Q: What does r2SCAN give for the (10-10) surface of β-SrCN2 in R-3m (5.7 Å film)?
A: The ionization energy is 3.89 eV.

Task: estimate the PBEsol result for a (111) thin film of rubidium zirconium bromide Rb₂ZrBr₆ (~12 Å thick, indexed on the ordered crystal's axes, outermost Rb replaced by Cs).
Answer: ionization energy 6.16 eV

Task: estimate the r2SCAN result for monoclinic sodium thallium arsenide Na₂TlAs (010) in #11 (6.8 Å thick film).
Answer: ionization energy 3.66 eV

Task: estimate the HSE06 result for the (110) surface of AgBO2 in I-42d (4.9 Å film).
Answer: ionization energy 6.02 eV

Q: What does HSE06 give for trigonal Al₂O₇Rb₂Sb₂ (10-11) in #164 (12.7 Å thick film)?
A: The ionization energy is 5.47 eV.

Task: estimate the r2SCAN result for a (100) thin film of GeO₄Ti (~9 Å thick, indexed on the ordered crystal's axes).
Answer: ionization energy 7.28 eV

Q: What does HSE06 give for a (11-20) thin film of potassium iridium sulfide KIrS₂ (~11 Å thick, indexed on the ordered crystal's axes, outermost K replaced by Rb)?
A: The ionization energy is 3.54 eV.

Q: What does LDA give for an ultrathin sheet of rhombohedral titanium tin platinum sulfide TiSnPtS₆ in #146 (layer number N = 1) (remark: doubtful)?
A: The ionization energy is 6.69 eV.

Task: estimate the EV93 result for orthorhombic ordered Hg₀.₅Zn₀.₅S (010) in #33 (15.9 Å thick film).
Answer: ionization energy 5.50 eV

Task: estimate the r2SCAN result for the (010) surface of CuAlSeTe in Cc (16.3 Å film).
Answer: ionization energy 5.35 eV

Task: estimate the r2SCAN result for tetragonal Al₄InPSb₄ (100) in #82 (9.6 Å thick film).
Answer: ionization energy 5.08 eV

Task: estimate the r2SCAN result for monoclinic magnesium cadmium zinc sulfide Mg₂CdZnS₄ (010) in #8 (9.9 Å thick film).
Answer: ionization energy 6.48 eV

Q: What does HSE06 give for tetragonal As₂O₂Sr₂Zn₃ (100) in #139 (6.1 Å thick film)?
A: The ionization energy is 4.21 eV.

Task: estimate the EV93 result for an ultrathin sheet of orthorhombic MgMoO₆Te in #18 (layer count 2).
Answer: ionization energy 7.39 eV

Q: What does rVV10 give for an ultrathin sheet of rhombohedral As₂STe₂ in #166 (layer number N = 1)?
A: The ionization energy is 5.16 eV.

Task: estimate the r2SCAN result for a (010) thin film of Cs₂Se (caesium selenide) (thickness ~10 Å, K replacing the outermost Cs atoms).
Answer: ionization energy 3.38 eV